DFT results

Task: estimate the WC result for CaMnF6 [R-3] (under biaxial strain of +1% in the (0001) plane).
Answer: largest single-site spin moment (m_max) 2.650 μ_B

Q: What does DFT-PBEsol give for Si5CGe4 [I-4m2] (+3.6% shear strain between [110] and [001]) (remark: without LO-TO splitting)?
A: The top zone-centre optical mode is 518 cm-1.

Q: What does DFT (r2SCAN) give for Ca3Zn2P4 [C2/m]?
A: The E_form is -1.0 eV/atom.

Task: estimate the DFT (r2SCAN) result for Si3GeSn2 [I-4m2] (under biaxial strain of +1% in the (001) plane).
Answer: volume 25 Å^3/atom